DFT results

1. Al2RhNi (Fm-3m): hybrid DFT (HSE06) average volume per atom 12.6 Å^3/atom
2. Ni3GeS4 (Pc): PET-OMat-S (machine-learned potential) shear sound speed (polycrystalline) 2.121 km/s, elastic-constant Debye temperature T_D 276.7 K